Computed values

[r2SCAN on HSE06 geometries] α-GaN, Mn_Ga defect, charge +2, spin 1, about C3v symmetry, nucleus: Mn with 4 N at 1.81 Å, part of the defect and with the most spin (remark: not checked against measurements): nuclear quadrupole coupling constant of ⁵⁵Mn = 4.08 MHz
[DD-PBE0 on HSE06 geometries] c-Si, Mn_i defect, charge +2, spin 5/2, about Td symmetry, nucleus: Mn with 10 Si at 2.48 to 2.77 Å, part of the defect and with the most spin (remark: not checked against measurements): nuclear quadrupole coupling constant of ⁵⁵Mn = 0.00 MHz
[DD-PBE0 on HSE06 geometries] monoclinic HfO2, Mn_Hf defect, charge -2, spin 5/2, about C1 symmetry, nucleus: Mn with 7 O at 2.09 to 2.44 Å, part of the defect and with the most spin (remark: not checked against measurements): nuclear quadrupole coupling constant of ⁵⁵Mn = 16.9 MHz